{"formula": "InGa2Sb3", "sg": "Cmc2_1", "xc": "DFT-PBEsol", "Debye temperature Θ_D from the average sound velocity [K]": 228.5}